Computed values

Calculations on a Cl atom (in Cl2Ti; bonded to Ti; accepting an H bond from N; one of 2 alike) of the adsorbed product of the step N-TiCl3* + H → N-TiCl2* + HCl (earlier: TiCl4 binds at N-H and loses Cl as HCl) on NH-terminated TiN(111) (1 ML of NH on the sites of the next N layer) (surface concentration Γ = 1.08 nm⁻²) with r²SCAN+rVV10 (remark: an idealized termination; the product may have lower forms) yield a chlorine–titanium bond length of 2.34 angstrom, a H···A contact length of the accepted hydrogen bond (D = N) of 2.45 angstrom and a height relative to the topmost heavy atom of the surface before adsorption of 2.8 angstrom.